According to r2SCAN, the S1 Se1 Te1 Zn3(100) surface in Imm2, No. 44 (d_slab = 8.1 Å) has a γ_surf of 0.36 J/m².
According to optB88-vdW, the (001) surface of Pt2AuAg8 in C2/m (18.3 Å film) (remark: doubtful: it includes the strain energy of another functional's geometry) has a γ_surf of 1.48 J/m².
At the HSE06 level, the (111) face of Sc2CrH6 (scandium chromium hydride) in Fm-3m, No. 225 (d_slab = 11.2 Å) shows a γ_surf of 1.06 J/m².
According to r²SCAN+D3(BJ)-ATM, the Br1 Cu1 I2(110) surface in P21/m, No. 11 (d_slab = 11.2 Å) has a γ_surf of 0.24 J/m².
At the vdW-DF3-opt1 level, the C1 F1 Sr1(010) surface in C2/m, No. 12 (d_slab = 8.1 Å) (remark: doubtful: it includes the strain energy of another functional's geometry) shows a γ_surf of 0.77 J/m².
At the r2SCAN level, the intermetallic LaIn6(100) surface in P4/nbm, No. 125 (d_slab = 9.8 Å) shows a γ_surf of 0.76 J/m².
At the HSE06 level, the intermetallic Ta10W(001) surface in C2/m, No. 12 (d_slab = 12.3 Å) (remark: doubtful: it includes the strain energy of another functional's geometry) shows a γ_surf of 3.01 J/m².
At the PBEsol level, the (11-20) surface of PbCd2STe2 in P3m1 (9.3 Å film) shows a γ_surf of 0.22 J/m².
At the PET-OMat-S (machine-learned potential) level, the ordered PbSe0.8Te0.2(100) surface in Immm, No. 71 (d_slab = 8.7 Å) shows a γ_surf of 0.22 J/m².
At the r²SCAN+SOC level, the intermetallic TiTaMoAl(110) surface in P4mm, No. 99 (d_slab = 4.6 Å) (remark: doubtful: it includes the strain energy of another functional's geometry) shows a γ_surf of 2.27 J/m².
At the WC level, the (101) face of BaAl2Te4 (barium aluminum telluride) in P4/nbm, No. 125 (d_slab = 5.2 Å) (remark: doubtful: it includes the strain energy of another functional's geometry) shows a γ_surf of 0.27 J/m².
At the r²SCAN+rVV10 level, the beryllium dihydride(110) surface in I-42d, No. 122 (d_slab = 8.3 Å) shows a γ_surf of 1.04 J/m².
According to N12, the intermetallic Pt2Ni(100) surface in I4/mmm, No. 139 (d_slab = 6.8 Å) (remark: doubtful: it includes the strain energy of another functional's geometry) has a γ_surf of 2.20 J/m².
According to MACE-MPA-0 (machine-learned potential), the (100) surface of NbVB in I4/mmm (6.6 Å film) has a γ_surf of 2.75 J/m².
At the MACE-MPA-0 (machine-learned potential) level, the (001) surface of scheelite-type CsTcO4 in I41/a (13.9 Å film) shows a γ_surf of 0.20 J/m².
According to SevenNet-l3i5 (machine-learned potential), the (100) surface of La4HfAs5 in I4 (14.1 Å film) has a γ_surf of 0.77 J/m².